[scalar-relativistic r2SCAN] an isolated pair of neutral Cl and V atoms, lowest electronic state found, head-on collision, by centre-of-mass energy (remark: not checked against measurements): r_min at 1000 eV = 0.4684 Å, r_min at 3000 eV = 0.3079 Å
[scalar-relativistic Hartree-Fock] neutral Be atom interacting with a neutral Zn atom in vacuum, b = 0 trajectory on the lowest electronic state found, as a function of relative translational energy (remark: not checked against measurements): r_min at 1000 eV = 0.2981 Å, r_min at 3000 eV = 0.1813 Å
[scalar-relativistic ωB97M-V] an isolated pair of neutral O and La atoms, lowest electronic state found, head-on collision, by centre-of-mass energy (remark: not checked against measurements; the basis may hold a barely bound electron too tightly): r_min at 3000 eV = 0.3124 Å
[scalar-relativistic r2SCAN] neutral Br atom interacting with a neutral Os atom in vacuum, b = 0 trajectory on the lowest electronic state found, as a function of relative translational energy (remark: not checked against measurements; lacks spin-orbit coupling, which matters here): r_min at 1 eV = 1.811 Å, r_min at 3 eV = 1.744 Å, r_min at 10 eV = 1.606 Å, r_min at 30 eV = 1.413 Å, r_min at 100 eV = 1.161 Å
[scalar-relativistic PBE0] neutral H atom interacting with a neutral Se atom in vacuum, b = 0 trajectory on the lowest electronic state found, as a function of relative translational energy (remark: not checked against measurements): r_min at 1000 eV = 0.1685 Å, r_min at 3000 eV = 0.0873 Å
[scalar-relativistic ωB97M-V] neutral Y atom interacting with a neutral W atom in vacuum, b = 0 trajectory on the lowest electronic state found, as a function of relative translational energy (remark: not checked against measurements): r_min at 300 eV = 0.939 Å, r_min at 1000 eV = 0.699 Å, r_min at 3000 eV = 0.516 Å
[scalar-relativistic r2SCAN] an isolated pair of neutral O and F atoms, lowest electronic state found, head-on collision, by centre-of-mass energy (remark: not checked against measurements; the basis may hold a barely bound electron too tightly): r_min at 30 eV = 0.765 Å
[scalar-relativistic ωB97M-V] neutral Ar atom interacting with a neutral Te atom in vacuum, b = 0 trajectory on the lowest electronic state found, as a function of relative translational energy (remark: not checked against measurements): r_min at 1000 eV = 0.598 Å, r_min at 3000 eV = 0.4031 Å
[scalar-relativistic ωB97M-V] neutral O atom interacting with a neutral Fe atom in vacuum, b = 0 trajectory on the lowest electronic state found, as a function of relative translational energy (remark: not checked against measurements): r_min at 1000 eV = 0.3757 Å, r_min at 3000 eV = 0.2335 Å
[scalar-relativistic MP2] an isolated pair of neutral Mo and Cd atoms, lowest electronic state found, head-on collision, by centre-of-mass energy (remark: not checked against measurements): r_min at 1000 eV = 0.697 Å, r_min at 3000 eV = 0.4949 Å
[scalar-relativistic PBE0] neutral Be atom interacting with a neutral Nb atom in vacuum, b = 0 trajectory on the lowest electronic state found, as a function of relative translational energy (remark: not checked against measurements): r_min at 1000 eV = 0.3511 Å, r_min at 3000 eV = 0.2084 Å
[scalar-relativistic CCSD(T)] neutral Ar atom interacting with a neutral Ba atom in vacuum, b = 0 trajectory on the lowest electronic state found, as a function of relative translational energy (remark: not checked against measurements): r_min at 1000 eV = 0.601 Å, r_min at 3000 eV = 0.4093 Å
[scalar-relativistic r2SCAN] neutral S atom interacting with a neutral Zn atom in vacuum, b = 0 trajectory on the lowest electronic state found, as a function of relative translational energy (remark: not checked against measurements): r_min at 1000 eV = 0.4879 Å, r_min at 3000 eV = 0.325 Å
[scalar-relativistic MP2] neutral Y atom interacting with a neutral Re atom in vacuum, b = 0 trajectory on the lowest electronic state found, as a function of relative translational energy (remark: not checked against measurements): r_min at 300 eV = 0.940 Å, r_min at 1000 eV = 0.703 Å
[scalar-relativistic r2SCAN] neutral Co atom interacting with a neutral Sr atom in vacuum, b = 0 trajectory on the lowest electronic state found, as a function of relative translational energy (remark: not checked against measurements; r2SCAN's free Co atom has a configuration that isn't the lowest in CCSD(T)): r_min at 1 eV = 1.793 Å, r_min at 3 eV = 1.633 Å, r_min at 10 eV = 1.439 Å, r_min at 30 eV = 1.240 Å, r_min at 100 eV = 1.003 Å
[scalar-relativistic ωB97M-V] neutral C atom interacting with a neutral Rb atom in vacuum, b = 0 trajectory on the lowest electronic state found, as a function of relative translational energy (remark: not checked against measurements): r_min at 1 eV = 1.813 Å, r_min at 3 eV = 1.614 Å, r_min at 10 eV = 1.330 Å, r_min at 30 eV = 1.085 Å, r_min at 100 eV = 0.832 Å, r_min at 300 eV = 0.599 Å
[scalar-relativistic LDA] neutral Hf atom interacting with a neutral Ir atom in vacuum, b = 0 trajectory on the lowest electronic state found, as a function of relative translational energy (remark: not checked against measurements): r_min at 300 eV = 0.978 Å, r_min at 1000 eV = 0.758 Å, r_min at 3000 eV = 0.578 Å
[scalar-relativistic CCSD(T)] neutral Ag atom interacting with a neutral Tl atom in vacuum, b = 0 trajectory on the lowest electronic state found, as a function of relative translational energy (remark: not checked against measurements): r_min at 300 eV = 1.016 Å
[scalar-relativistic LDA] neutral Cs atom interacting with a neutral Ta atom in vacuum, b = 0 trajectory on the lowest electronic state found, as a function of relative translational energy (remark: not checked against measurements): r_min at 300 eV = 1.008 Å, r_min at 1000 eV = 0.752 Å, r_min at 3000 eV = 0.554 Å
[scalar-relativistic ωB97M-V] neutral Ga atom interacting with a neutral Rh atom in vacuum, b = 0 trajectory on the lowest electronic state found, as a function of relative translational energy (remark: not checked against measurements): r_min at 1000 eV = 0.617 Å, r_min at 3000 eV = 0.4467 Å
[scalar-relativistic LDA] an isolated pair of neutral Ar and Cr atoms, lowest electronic state found, head-on collision, by centre-of-mass energy (remark: not checked against measurements): r_min at 1 eV = 2.048 Å, r_min at 3 eV = 1.786 Å, r_min at 10 eV = 1.489 Å, r_min at 30 eV = 1.220 Å, r_min at 100 eV = 0.922 Å, r_min at 300 eV = 0.702 Å
[scalar-relativistic r2SCAN] neutral Al atom interacting with a neutral Mn atom in vacuum, b = 0 trajectory on the lowest electronic state found, as a function of relative translational energy (remark: not checked against measurements): r_min at 1 eV = 1.806 Å, r_min at 3 eV = 1.651 Å, r_min at 10 eV = 1.404 Å, r_min at 30 eV = 1.155 Å, r_min at 100 eV = 0.897 Å, r_min at 300 eV = 0.657 Å
[scalar-relativistic Hartree-Fock] neutral As atom interacting with a neutral Br atom in vacuum, b = 0 trajectory on the lowest electronic state found, as a function of relative translational energy (remark: not checked against measurements): r_min at 1 eV = 1.890 Å, r_min at 3 eV = 1.787 Å, r_min at 10 eV = 1.598 Å, r_min at 30 eV = 1.368 Å, r_min at 100 eV = 1.078 Å, r_min at 300 eV = 0.827 Å
[scalar-relativistic MP2] an isolated pair of neutral Cr and Ni atoms, lowest electronic state found, head-on collision, by centre-of-mass energy (remark: not checked against measurements; less sure, as one determinant describes the pair poorly): r_min at 1 eV = 1.808 Å, r_min at 3 eV = 1.492 Å